HSE06 + SOC run on NaTa3N5 (space group Cmcm) finished: intrinsic conductivity per unit relaxation time (σ/τ) at T = 300 K = 140 ×10¹⁸ per Ω m s, intrinsic conductivity per unit relaxation time (σ/τ) at T = 600 K = 140 ×10¹⁸ per Ω m s, intrinsic conductivity per unit relaxation time (σ/τ) at T = 900 K = 130 ×10¹⁸ per Ω m s
r²SCAN run on marcasite-type OsP2 (space group Pnnm) finished: εs = 28
r²SCAN run on orthorhombic SnB4O7 (space group Pmn21), at 600 K finished: third-order force as a percentage of the second-order force for classical thermal displacements = 14, four-phonon share of heat-carrying phonon scattering in per cent = 14, Wigner coherence term as a percentage of total κL = 26
r²SCAN+rVV10 and r²SCAN run on KSnAs (space group P63mc) finished: Fröhlich α (electrons) = 0.223, electron polaron binding energy = 4.7 meV, e⁻ polaron eff. mass = 0.11 mₑ, Fröhlich polaron coupling constant for holes = 0.457, stabilisation energy of the hole polaron = 9.8 meV, polaron effective mass mp* (holes) = 0.44 mₑ